## L10 CoNi, (110)-oriented surface, 5.1 Å film
PBEsol+SOC results
magnetic moment: 1.26 μB per atom

## monoclinic Au5 Co2 Fe2 Ni3 [Cm, #8]
AM05 results
magnetic moment: 0.90 μB per atom

## orthorhombic Ni4 O5 Zn1 [Immm, #71], (001)-oriented surface, 7.3 Å film
hybrid DFT (HSE06) results
remark: not the ground state
magnetic moment: 0.80 μB per atom

## tetragonal Co3 Cu1 Pt4 [P4/mmm, #123], (110)-oriented surface, 5.7 Å film
DFT (PBEsol) results
magnetic moment: 0.96 μB per atom

## tetragonal Fe4 P2 Sc1 [P42/mnm, #136], (100)-oriented surface, 10.2 Å film
hybrid DFT (HSE06) results
magnetic moment: 1.52 μB per atom

## orthorhombic Co5 Ga6 Ni1 [Cmmm, #65], (010)-oriented surface, 6.0 Å film
WC results
magnetic moment: 0.00 μB per atom

## orthorhombic Mo1 O8 V1 W2 [Cmm2, #35], (010)-oriented surface, 10.2 Å film
DFT (r2SCAN) results
magnetic moment: 0.08 μB per atom

## trigonal manganese ditelluride [P-3m1, #164], free-standing 2D crystal, 3 layers
rVV10 results
magnetic moment: 1.01 μB per atom

## Ag1 Ru5 Y6, thin (001)-oriented layer, about 7 Å thick ({110} on the underlying cubic axes), with Fe for the outermost Ru
DFT (PBEsol) results
magnetic moment: 0.58 μB per atom

## Mn3Fe5 [Pmm2]
DFT (PBEsol) results
remark: doubtful
magnetic moment: 0.01 μB per atom

## Cs2VF4 [I4/mmm], (100) surface, 10.6 Å film
r2SCAN+D3(BJ)-ATM results
remark: not the ground state
magnetic moment: 0.43 μB per atom

## orthorhombic N4 P1 Sb1 U4 [Cmmm, #65]
HISS results
magnetic moment: 0.60 μB per atom

## tetragonal As4 Ba1 Co6 [I4/mmm, #139], (101)-oriented surface, 7.4 Å film
DFT (PBEsol) results
magnetic moment: 0.19 μB per atom

## triclinic Ag6 Co3 Ni5 Ru2 [P1, #1]
BEEF-vdW results
magnetic moment: 0.52 μB per atom

## L21 GdCu2In, (110)-oriented surface, 4.6 Å film
DFT (PBEsol) results
magnetic moment: 1.80 μB per atom

## Ti3Au5 [P4/mmm], (110) surface, 12.0 Å film
DFT (PBEsol) results
magnetic moment: 0.12 μB per atom